cubic indium sesquioxide, substitutional Zn on the In site next to substitutional Zn on the In site, charge -1, spin 1/2, on the In site with 6 O at a mean 2.18 Å and the In site with 6 O at a mean 2.19 Å, about C1 symmetry, nucleus: In with 6 O at 2.15 to 2.26 Å, 4.06 Å from the atom with the most spin; HSE06 (remark: this charge is never the stable one; the isotropic part lacks core polarization); ¹¹⁵In hyperfine A-tensor eigenvalue with the smallest absolute value: -42.3 MHz; indium-115 hyperfine tensor eigenvalue with the second-largest absolute value: -44.4 MHz; largest-magnitude principal value of the ¹¹⁵In hyperfine tensor: -45.3 MHz
gas-phase formation of WH4(O) and HCl from WH3(O)Cl and H2 by protonolysis; collision-limit rate theory on PW6B95-D3(BJ)//ωB97X-D3(BJ) (remark: the same calculation in ωB97M-V missed its lab check on rates; no saddle was found, and the real rate may be far lower); upper bound on log10 k_HPL at 100 °C (k in cm³/molecule/s): -34.1; upper bound on log10 k_HPL at 200 °C (k in cm³/molecule/s): -28.6; upper bound on log10 k_HPL at 300 °C (k in cm³/molecule/s): -25.0; upper bound on log10 k_HPL at 400 °C (k in cm³/molecule/s): -22.4
metallic rhodium [Fm-3m, cubic], brittle cleavage along a (111) sheet of In solutes occupying Rh lattice sites, 4.0 In per nm² or 1 per 4 primitive cells of the plane, neutral cell, cut between atomic planes 2.19 Å apart; RPBE on rescaled r2SCAN geometries (remark: not checked against measurements; may be of another magnetic state); ideal work of separation to form two relaxed surfaces: 2.98 J m⁻²
Ga-doped Σ3 (112)[1-10] symmetric tilt grain boundary of fcc Cu, substituting on the most open Cu site, one solute atom per 0.63 nm²; r²SCAN (remark: this method missed its lab check); impurity segregation energy with respect to the substitutional position in bulk Cu (negative = attractive): -0.06 eV
B-niobia [C2/c, monoclinic], substitutional Se on the O site, on the 8f site with 2 Nb neighbours at a mean 1.94 Å; DD-RSH-CAM (remark: an unsure finite-size correction); ε(6+/4+) − E_v: 3.13 eV; E_c − ε(6+/4+): 1.68 eV
Ir(111)-(2×2)-O (θ = 1/4, fcc sites), Cl atom (bonded to Ge; 4.0 Å above the adsorbate-free surface's top heavy atom) of intact adsorbed GeCl4, coverage 0.98 per nm²; r2SCAN on r2SCAN+rVV10 geometries (remark: at best metastable, as a reacted form is lower); ground-state partial charge on Cl from Bader analysis: -0.48 e; Bader charge of Cl with the core hole (hole charge included): 0.06 e; adsorbate Bader electron gain in the core-hole state (overstates charge transfer): 0.75
α-cristobalite SiO2(101) surface with 4.9 single silanol groups per nm², band of the rock of CH3 bonded to Si (the highest in wavenumber of 3 such; 3 modes per cell) at the reacting site before the step O-SiMe3* + Al2Me6 → O-Al2Me5* + SiMe4 (earlier: SiMe3(NMe2) binds at O-H and loses NMe2 as HNMe2), 1.6 nm² cell; rev-vdW-DF2 (remark: such values missed their lab check in r2SCAN+rVV10); harmonic band position averaged over modes with intensities as weights: 841 cm^-1
N diffusion along the Σ5(210)[001] symmetric tilt GB in bcc Mo; r²SCAN (remark: this method missed its lab check); diffusion activation energy along [1-20], including any defect formation: 1.75 eV
zincblende Si0.5Ge0.5, substitutional Ag on the Si site, an ordered alloy, charge +1, spin 1, about Cs symmetry, nucleus: Si with 4 Ge at 2.40 Å, 5.97 Å from the atom with the most spin, mean of 4 alike; DD-PBE0 on HSE06 geometries; atomic spin population (Voronoi partitioning): 0.018 electrons
Ni2Si [Pnma], Ta on Si's site; optB86b-vdW on r2SCAN geometries (remark: not checked against measurements); defect formation energy of dissolved Ta, chemical potentials fixed by bulk Ta and bulk Si: 1.56 eV
HfN [Fm-3m], dissolved La, rich limits set by the pure elements or spontaneous vacancies, ignoring other compounds; PBEsol on r2SCAN geometries (remark: the same calculation in r2SCAN missed its lab check); activation energy for Hf-vacancy-mediated diffusion at equilibrium under Hf-rich conditions, referenced to the most stable site: 6.48 eV; activation energy for Hf-vacancy-mediated diffusion at equilibrium under N-rich conditions, referenced to the most stable site: 4.59 eV
Zn0.67Mg0.33O with 4.17% of anion sites occupied by S, in the layered hexagonal form held flat, stress-free, one quasi-random Zn32Mg16O46S2 cell; r2SCAN+rVV10 (remark: not checked against measurements); a lattice parameter: 3.455 angstrom; cell parameter c: 4.418 angstrom